Calculated properties

| Compound | Space group | Functional | Result |
|---|---|---|---|
| tetragonal hafnia | - | r2SCAN | electron Frohlich coupling 3.11; electron polaron binding 189 meV; electron polaron mass 1.8 m_e; mean longitudinal polar phonon 58 meV |
| Li2CaSiO4 | I-42m | r2SCAN | electron Frohlich coupling 2.36; electron polaron binding 176 meV; electron polaron mass 0.82 m_e; hole Frohlich coupling 5.30; hole polaron binding 416 meV; hole polaron mass 12 m_e |
| tetragonal H4PdRb2 | P42/mnm | r2SCAN | electron Frohlich coupling 5.05; electron polaron binding 127 meV; mean longitudinal polar phonon 23 meV |
| tetragonal Li2SnF6 (lithium hexafluorostannate) | P42/mnm | r2SCAN | electron Frohlich coupling 4.25; electron polaron binding 276 meV; electron polaron mass 2.2 m_e; hole Frohlich coupling 8.74; mean longitudinal polar phonon 61 meV |